Computed values

[HSE06@PBE] monoclinic LuAlLa2O6 (Pm), uniaxially strained by +2% along [001], zero transverse strain: calculated minimum direct energy gap = 5.146 eV